formula & space group & case & functional & remark & result \\
\hline
trigonal ScZrSi & No. 157 & Al_Si (next to 6 Sc and 3 Zr), substitution level 1/18 & DFT (r2SCAN) & - & DOS within ~0.4 eV of E_F 0.990 states/eV per atom \\
ScTiCu4Al2 & P4/mmm & neutral Sc vacancy, 32-atom cell & r2SCAN+rVV10 & - & DOS within ~0.4 eV of E_F 0.398 states/eV per atom \\
CrNi3 & P63/mmc & - & DFT (r2SCAN) & - & DOS within ~0.4 eV of E_F 1.336 states/eV per atom; highest spin moment of any atom 2.555 μ_B \\
tetragonal Hf₅MoSi₄ & No. 83 & - & vdW-DF-C09 & - & DOS within ~0.4 eV of E_F 0.467 states/eV per atom \\
tetragonal Co₄ZnGa₃ & No. 123 & Vac_Co⁰ (next to 4 Ga and 4 Zn), 32-atom host supercell & DFT (r2SCAN) & - & DOS within ~0.4 eV of E_F 0.449 states/eV per atom \\
tetragonal Ag₆GaAl & No. 123 & Cd_Ag (next to 8 Ag and 4 Ga), substitution level 1/24 & hybrid DFT (HSE06) & - & DOS within ~0.4 eV of E_F 0.268 states/eV per atom \\
tetragonal ScZr₂Fe & No. 99 & - & MS-B86bl & - & DOS within ~0.4 eV of E_F 0.862 states/eV per atom \\
Ti4Fe3Pd & P4/mmm & neutral Fe vacancy (site 3 of 3), 32-atom cell & r2SCAN+rVV10 & doubtful & DOS within ~0.4 eV of E_F 0.724 states/eV per atom; spin polarisation near the Fermi level -10.74 %; net spin magnetization integrated over the cell 3.348 μ_B; highest spin moment of any atom 2.066 μ_B \\
tetragonal HfZr₂TiN₄ & No. 119 & - & DFT-PBEsol & - & DOS within ~0.4 eV of E_F 0.386 states/eV per atom \\
alpha-diniobium carbide & No. 62 & - & vdW-DF3-opt1 & - & DOS within ~0.4 eV of E_F 0.508 states/eV per atom \\
hexagonal Ta₄GaGeC₂ & No. 187 & vanadium-on-tantalum substitution (site 2 of 2), substitution level 1/16 & DFT (LDA) & - & DOS within ~0.4 eV of E_F 0.421 states/eV per atom \\
TiVWCo9 & R3m & - & DFT-PBEsol & - & DOS within ~0.4 eV of E_F 1.108 states/eV per atom \\
orthorhombic In₂GaBSb₄ & No. 25 & Cd_In, substitution level 1/8 & DFT-PBEsol & - & DOS within ~0.4 eV of E_F 0.194 states/eV per atom \\
hexagonal Sc₅As₃ & No. 193 & - & MS1 & - & DOS within ~0.4 eV of E_F 0.692 states/eV per atom \\
rhombohedral MgCr₃Fe₂O₈ & No. 160 & Vac_O⁰ (next to 2 Cr and 2 Fe), 28-atom host supercell & DFT-PBEsol & - & DOS within ~0.4 eV of E_F 0.500 states/eV per atom; spin polarisation near the Fermi level 5.75 %; net spin magnetization integrated over the cell 16.21 μ_B; highest spin moment of any atom 3.370 μ_B \\
monoclinic Mo₃VS₇Te & No. 6 & Br_S (site 7 of 7), substitution level 1/14 & SG4 & - & DOS within ~0.4 eV of E_F 0.242 states/eV per atom \\
Sc4Rh2PdZn & R-3m & neutral Rh-on-Pd antisite, 32-atom cell & r2SCAN+SOC & - & DOS within ~0.4 eV of E_F 0.534 states/eV per atom \\
tetragonal Ti₂Au & No. 139 & Vac_Au⁰, 27-atom host supercell & rMS-RPBEl & - & DOS within ~0.4 eV of E_F 0.717 states/eV per atom \\
triclinic Si₇C₄Ge₃ & No. 1 & Vac_Si⁰ (site 5 of 7), 28-atom host supercell & r2SCAN+SOC & - & DOS within ~0.4 eV of E_F 0.140 states/eV per atom \\
Co2ZnGe & P4/mmm & Ni substituting for Co, 1 in 16 & DFT (r2SCAN) & doubtful: the cells may be in different spin or electronic states, so their differences needn't come from the stated change & DOS within ~0.4 eV of E_F 0.489 states/eV per atom \\
orthorhombic TaPd₂ & No. 71 & - & optB88-vdW & - & DOS within ~0.4 eV of E_F 0.590 states/eV per atom \\
TaTi4Nb4 & Fmm2 & - & DFT (r2SCAN) & - & DOS within ~0.4 eV of E_F 1.507 states/eV per atom; mixing enthalpy with respect to Fmmm Ta₅Nb₄ and Fmmm Ti₅Nb₄ 13.22 meV/atom \\
Mg2NiCu & Fm-3m & Fe substituting for Cu, 1 in 8 & optB88-vdW & - & DOS within ~0.4 eV of E_F 0.535 states/eV per atom; spin polarisation near the Fermi level -20.41 %; net spin magnetization integrated over the cell 2.821 μ_B; highest spin moment of any atom 2.574 μ_B \\
orthorhombic BaAuSn & No. 44 & Oᵢ⁰, 24-atom host supercell & DFT-PBEsol & - & DOS within ~0.4 eV of E_F 0.309 states/eV per atom \\
AlB2-type tantalum diboride & - & - & DFT (r2SCAN) & - & DOS within ~0.4 eV of E_F 0.326 states/eV per atom \\
monoclinic La₄As₃Se & No. 13 & As_Se⁰, 32-atom host supercell & MS0 & - & DOS within ~0.4 eV of E_F 0.240 states/eV per atom \\
tetragonal LaTi₇Ni₄ & No. 119 & middle one of the dopant pairs & DFT (r2SCAN) & - & DOS within ~0.4 eV of E_F 1.311 states/eV per atom \\
tetragonal CeRuSiH & No. 129 & Vac_Ce⁰, 32-atom host supercell & DFT (r2SCAN) & - & DOS within ~0.4 eV of E_F 0.836 states/eV per atom; spin polarisation near the Fermi level 54.45 %; net spin magnetization integrated over the cell 4.52 μ_B; highest spin moment of any atom 0.747 μ_B \\
Ti6Ga2C & P-62m & - & HSE12s & - & DOS within ~0.4 eV of E_F 0.486 states/eV per atom \\
tetragonal Mg₂PdGa₈ & No. 123 & Vac_Mg⁰, 33-atom host supercell & HSEsol & - & DOS within ~0.4 eV of E_F 0.304 states/eV per atom \\
tetragonal CaRu₄Sn₆ & No. 121 & Al_Sn (site 1 of 2), substitution level 1/18 & r2SCAN+SOC & - & DOS within ~0.4 eV of E_F 0.704 states/eV per atom \\
LaTiGe3 & P63/mmc & - & HISS & - & DOS within ~0.4 eV of E_F 0.214 states/eV per atom \\